According to ωB97M-V//ωB97X-D3(BJ), the gas-phase dissociative electron attachment e⁻ + CF3NO → CF3⁻ + NO (parent molecule: trifluoronitrosomethane) (remark: not checked against measurements) has a thermodynamic threshold energy at 0 K of -0.09 eV.

At the harmonic transition-state theory on RPBE//rev-vdW-DF2 level, breakdown of CH₃NC(CH₂)NCH already adsorbed on ruthenium (10-11) into CH₃NCCH₂* and HCN* shows a log10 k_fwd (s⁻¹) at 200 °C of 8.6, a log10 k_fwd (s⁻¹) at 300 °C of 9.5, a log10 k_fwd (s⁻¹) at 400 °C of 10.1 and a log10 of the reverse rate constant in s⁻¹ at 300 °C, per site at unit coverages of 0.0.

At the HSE06 hybrid DFT level, Br migration by the interstitial mechanism in HfZrO4 in Pc (an ordered alloy, path: the lowest for long-range travel along one line, charge +1) (remark: a rival form or path lies close; not checked against measurements) shows a lowest eigenvalue of the saddle-point elastic dipole tensor relative to the orientation-averaged ground state (positive for lattice expansion) of -14.7 eV, an intermediate principal component of the activation elastic dipole, saddle point minus orientation-averaged ground state (positive if it expands the crystal) of -7.1 eV and a highest principal value of the activation elastic dipole tensor (saddle point minus orientation-averaged ground state, positive for expansion) of 17.3 eV.

According to r2SCAN-D4//ωB97X-D3(BJ), gaseous GaCl3(CO) (name: carbonyltrichlorogallium) (remark: not checked against measurements) has a vertical ionization potential of 10.75 eV, an adiabatic ionization potential of 10.54 eV, an EA (vertical) of 0.44 eV, an electron affinity (adiabatic) of 2.13 eV and a vertical detachment energy of the anion of 3.17 eV.